Computed values

ordered VTa0.5Nb0.5O4 (space group C222) by SCAN (remark: doubtful: it includes the strain energy of another functional's geometry) → energy of mixing from VNbO4 and VTaO4 in the I-4m2 structure 1.330 meV/atom